Compound  Space group  Functional  Result
Zr4PtPd3Si2Ge2  #6  DFT (PBE)  average bond length from Si to its 9 closest atoms 2.685 Å; average bond length from Ge to its 9 closest atoms 2.724 Å
Zr4PtPd3SiGe3  #6  DFT (PBE)  average bond length from Si to its 9 closest atoms 2.685 Å; average bond length from Ge to its 9 closest atoms 2.725 Å
Ti4Ni4Ge2PtSi  #6  DFT (PBE)  average bond length from Si to its 9 closest atoms 2.489 Å; average bond length from Pt to its 9 closest atoms 2.580 Å